Computed values

We ran r2SCAN on monoclinic Pt2MgCoO4 [P2/m] and found that its spin polarisation near the Fermi level is -34.60 % and its maximum atom-resolved spin moment is 0.215 Bohr magnetons.

We ran GFN1-xTB (tight binding) on cubic Ti2MgS4 [Fd-3m] (at 9 gigapascals) and found that its calculated energy band gap is 0.00 eV.

We ran PBE on cubic V3Ga2C [P4132] and found that its atomic volume is 12.3 Å3/atom.

When VW2NbS8 [Pmm2] is calculated with optB88-vdW (remark: doubtful: it includes the strain energy of another functional's geometry), the E_form is -1.23 eV atom⁻¹.

When β1-trinickel silicide is calculated with MACE-MPA-0 (machine-learned potential), the lowest optical-branch frequency at the BZ center (negative for an imaginary mode) is 166.5 cm-1.

When Ge7Si [P3m1] is calculated with GFN1-xTB (tight binding), the modulus of rigidity (Hill average) is 34.13 GPa, the Young's modulus E in the Hill approximation is 87.90 GPa, the C11 is 120.8 GPa, the C12 is 48.80 GPa, the C13 is 38.73 GPa and the C33 is 127.2 GPa.

We ran PET-OMat-S (machine-learned potential) on an atomically thin sheet of GeBi2Te4 (in-plane εxx = εyy = +4%) (remark: without LO-TO splitting) and found that its highest Γ-point phonon frequency is 128 cm-1.

We ran PW91 on an atomically thin sheet of SnBiSbSe4 (remark: doubtful) and found that its E_vac − E_CBM is 5.02 eV.

We ran PBE on tetragonal Pt5InP [P4/mmm] and found that its E_form is -0.44 eV atom⁻¹.

We ran PBE on rhombohedral MgCdSn2O6 [R3] (ε_biax = -1.5% in the (11-20) plane) and found that its strain energy per atom is 4.273 meV/atom and its mean biaxial stress (tension positive) is -3.460 GPa.

When ZrTiS4 [P21/m] is calculated with SevenNet-l3i5 (machine-learned potential), the atomic volume is 19.4 Å3/atom.

We ran PET-OMAD-S (machine-learned potential) on K2WO4 [C2/m] (+1.6% biaxial strain in the (001) plane, other dimensions held) and found that its strain energy per atom is 1.874 meV/atom and its mean biaxial stress (tension positive) is 0.985 GPa.